At the r2SCAN level, the (010) surface of Pt5Si3 [Pbam] shows a surface energy γ of 1.20 J/m^2.